amorphous indium gallium zinc oxide with an atomic ratio of In:Ga:Zn = 1:4:1, H atom (neighbours Ga at 1.71 Å (which has 3 O), Ga at 1.80 Å (3 O); nearest O at 2.64 and 2.80 Å) at an O vacancy holding one H (charge +1; as H on metal; the missing O was bonded to 2 Ga and 1 Zn; nearest metals Ga at 1.9 Å, Ga at 1.9 Å, Zn at 2.3 Å, Zn at 3.6 Å and Zn at 3.7 Å); HSE06 on r²SCAN geometries (remark: such values missed their lab check, which had only other elements; a learned potential made the glass); quadrupole coupling C_Q of ²H: 0.075 MHz; field-gradient asymmetry η: 0.24
amorphous In-Zn oxide (In:Zn = 1:2), H atom (neighbours Zn at 1.62 Å (which has 3 O), Zn at 1.94 Å (4 O); nearest O at 2.39 and 2.67 Å) at an O vacancy holding one H (charge -1; as H on metal; the missing O was bonded to 2 In and 2 Zn; nearest metals In at 1.9 Å, Zn at 2.1 Å, Zn at 2.1 Å, In at 2.2 Å and Zn at 3.5 Å); LAK on r²SCAN geometries (remark: such values missed their lab check, which had only other elements; a learned potential made the glass; it may ionize in a larger cell; metals trap two of the electrons, and in HSE06 such forms are almost never as stable as charge +1); quadrupole coupling C_Q of ²H: 0.066 MHz; field-gradient asymmetry η: 0.03
amorphous Ga-Zn oxide (Ga:Zn = 1:1), H atom (neighbours Ga at 1.60 Å (which has 3 O), Zn at 1.75 Å (3 O); nearest O at 2.67 and 2.68 Å) at interstitial H (charge -1; as H on metal; nearest metals Ga at 1.6 Å, Zn at 1.7 Å, Zn at 2.7 Å, Ga at 2.7 Å and Ga at 3.2 Å); LAK on r²SCAN geometries (remark: such values missed their lab check, which had only other elements; a learned potential made the glass; usually not the lowest form at this charge; includes a lasting rearrangement of the glass); quadrupole coupling C_Q of ²H: 0.096 MHz; field-gradient asymmetry η: 0.12
a-InGaZnO<sub>4</sub> (cooling rate 3 K/ps), H atom (neighbours Zn at 1.56 Å (which has 3 O), Zn at 1.65 Å (3 O); nearest O at 2.25 and 2.71 Å) at an O vacancy holding one H (charge -1; as H on metal; the missing O was bonded to 2 In and 1 Zn; nearest metals In at 1.8 Å, In at 1.9 Å, Zn at 2.2 Å, Ga at 3.3 Å and Zn at 3.5 Å); LAK on r²SCAN geometries (remark: such values missed their lab check, which had only other elements; a learned potential made the glass; it may ionize in a larger cell; metals trap two of the electrons, and in HSE06 such forms are almost never as stable as charge +1); quadrupole coupling C_Q of ²H: 0.073 MHz; field-gradient asymmetry η: 0.62